Calculated properties

| Compound | Symmetry | System | Method | Remark | Heat of formation [eV atom⁻¹] |
|---|---|---|---|---|---|
| MoReW2S6Se2 | - | nanosheet | DFT-HSE06 | doubtful: it includes the strain energy of another functional's geometry | -0.71 |
| Zn2GeO4 | R-3 | - | r2SCAN+D3(BJ)-ATM | - | -1.75 |
| NiPtPd2S8 | C2/m, #12 | - | r2SCAN+D3(BJ) | - | -0.36 |
| HHgOF | Pmn21, #31 | - | DFT-PBEsol | - | -1.05 |
| Hf2CSe | R3m, #160 | - | DFT-HSE06 | doubtful: it includes the strain energy of another functional's geometry | -1.29 |
| Zr6CN5 | C2/m, #12 | - | revTPSS | doubtful: it includes the strain energy of another functional's geometry | -1.76 |
| Pt6Co5W | Cmmm, #65 | - | r2SCAN+rVV10 | - | -0.16 |
| NbTaNa2Se3Te | Cm, #8 | - | AM05 | doubtful: it includes the strain energy of another functional's geometry | -0.88 |
| Al2NiW | Fm-3m, #225 | - | PET-OMat-S (machine-learned potential) | - | -0.03 |
| CaB2SiO6 | R-3, #148 | - | DFT-r2SCAN | - | -2.93 |
| Zr6C3O2 | C2/m, #12 | - | DFT-HSE06 | - | -1.66 |
| Mo3Ta5 | C2/m, #12 | - | DFT-HSE06 | doubtful: it includes the strain energy of another functional's geometry | -0.17 |
| Bi4PtNiRu2Ti4 | I-4, #82 | - | DFT (LDA) | doubtful: it includes the strain energy of another functional's geometry | -0.30 |
| V3TiS8 | Immm, #71 | - | DFT (LDA) | doubtful: it includes the strain energy of another functional's geometry | -1.02 |
| TaVCo | P4/nbm | - | TM | doubtful: it includes the strain energy of another functional's geometry | -0.12 |
| AlCo8 | I4/mmm, #139 | - | DFT-HSE06 | doubtful: it includes the strain energy of another functional's geometry | -0.22 |